crystal, symmetry, system, functional, remark, result
Pt5Pd, P4/mmm, "Li substituting for Pd, 1 in 4", r²SCAN, -, lattice parameter a 2.764 Å; lattice parameter c 11.87 Å; average nearest-neighbor distance at the 12-coordinate dopant site 2.754 Å; per-atom volume change ΔV/V0 -0.734 %
Ca2Au3Zn6, "P31m, no. 157", -, PBEsol, -, D(E) averaged from about 0.4 eV below to about 0.4 eV above EF 0.402 states/eV per atom
ZnTiSiO5, "Cc, no. 9", "cadmium-for-zinc substitution (Cd_Zn), 1 in 4", HSE06, -, substitution energy E_sub 0.77 eV
Co2CuAg4Al, "P4mm, no. 99", -, MACE-MPA-0 (machine-learned potential), -, Debye temperature derived from elastic moduli 292.7 K
LaRhPd2Al4, "R-3m, no. 166", "neutral antisite palladium on the rhodium sublattice (Pd_Rh), 32-atom cell, from the pure elements", WC, doubtful: it includes the strain energy of another functional's geometry, formation energy 0.33 eV
Ag3Al, -, "(11-20) thin film, about 9 Å thick, with Zn for the outermost Ag", HSE06, -, calculated bandgap 0.00 eV
WSTe, "Pmma, no. 51", "two-dimensional structure, 2 layers", rVV10, -, conduction band minimum below the vacuum level 4.00 eV
CaTa2Ru3, P4/mmm, -, r²SCAN, -, lattice parameter a 3.179 Å; lattice parameter c 10.19 Å; volumetric mass density 11.37 g/cm³; average distance from each atom to its closest neighbor 2.723 Å; average distance d_avg from Ta to the 8 nearest atoms 2.702 Å
Au4Ag5In(100) surface, "C2/m, no. 12", 7.2 Å film, r²SCAN, -, average distance from each atom to its closest neighbor 2.819 Å; film thickness t from the outermost nuclear positions 5.730 Å; minimum atomic pair distance r_min 2.773 Å
Cd2Zn3S4Se, "I-4m2, no. 119", -, PBEsol, -, atomic volume 22.0 Å³/atom
BaAg2Bi2, "P21/m, no. 11", -, PBEsol, -, D(E) averaged from about 0.2 eV below to about 0.2 eV above EF 0.369 states/eV per atom; polycrystalline shear modulus in the Voigt-Reuss-Hill approximation 18.41 GPa; Young's modulus (Voigt–Reuss–Hill average) 49.52 GPa; isotropic Poisson ratio (VRH) 0.345; vL (polycrystal) 2.926 km/s; shear sound speed (polycrystalline) 1.424 km/s
Sn4SeS3C4N4F4, "Pm, no. 6", -, PET-MAD-S 1.6 (machine-learned potential), doubtful: it includes the strain energy of another functional's geometry, ΔE_mix vs. Pnma SnSCNF and Pnma SnSeCNF -0.009 meV/atom
VPd5Cu4(110) surface, "P4/mmm, no. 123", 8.5 Å film, r²SCAN, -, vacuum work function 4.83 eV
Cu2HgSiSSe3(010) surface, "Cm, no. 8", 12.0 Å film, HSE06, -, E_surf 0.38 J m-2
Rh3ReAs4, "Pm, no. 6", -, r²SCAN, -, D(E) averaged from about 0.4 eV below to about 0.4 eV above EF 0.438 states/eV per atom
CaCu2Al, P63/mmc, "(10-10) surface, 7.3 Å film", N12, -, D(E) averaged from about 0.2 eV below to about 0.2 eV above EF 0.654 states/eV per atom
Ba2Ag4Ga3Al, "C222, no. 21", "neutral missing silver atom (v_Ag) (site 1 of 3), 30-atom cell, from the pure elements", r²SCAN+SOC, doubtful: it includes the strain energy of another functional's geometry, formation energy 0.78 eV
TaNb3S10, "P1, no. 1", -, r²SCAN, -, me* 0.27 m0
SnTaNbO6(010) surface, "Cm, no. 8", 3.8 Å film, HSE06, -, VBM depth below vacuum 7.05 eV
MgPdGa, "I4mm, no. 107", -, PBEsol, -, formation energy from the elements -0.58 eV per atom
VGaO3, "P63/mmc, no. 194", -, r²SCAN, "doubtful: the run may have ended in a false, metastable or unconverged electronic or spin state", D(E) averaged from about 0.2 eV below to about 0.2 eV above EF 0.962 states/eV per atom; spin polarization P close to the Fermi level 100 %
NaSr2Ta3O9, "P-3m1, no. 164", "neutral antisite sodium on the tantalum sublattice (Na_Ta) (site 1 of 2), 45-atom cell, from the pure elements", PET-OMat-S (machine-learned potential), -, formation energy -0.67 eV
ScZrTiAl, "P4/nmm, no. 129", "neutral missing zirconium atom (v_Zr), 32-atom cell", r²SCAN, -, mean outward displacement of first-shell atoms from the defect site -0.002 Å; displacement d_max of the most displaced host atom 0.036 Å
Hf2Zr5MoC4N4, "Cm, no. 8", far pair, r²SCAN, doubtful: the reference from which the result counts may be unsound, pair interaction energy (negative = attractive) 0.580 eV